DFT results

compound	system	method	nearest-neighbor Mn-Mo distance (shortest) [Å]	net Bader charge of the Mn solute atom [e]	normal expansion relative to the clean grain boundary [Å]
Mn solute at the Σ19(116)[1-10] symmetric tilt GB in bcc Mo	substituting for Mo, 3.27 solute atoms per nm²	r2SCAN meta-GGA	2.43	-0.21	-0.24